Calculations on PbSiGe2 (Pmm2) with PBEsol yield a density of 6.079 g/cm³, a mean distance to the nearest neighbour of 2.514 Å, a lattice constant a of 4.145 Å, a lattice constant b of 4.188 Å, a lattice constant c of 5.989 Å and a mean distance from the Pb site to its 4 nearest neighbours of 2.658 Å.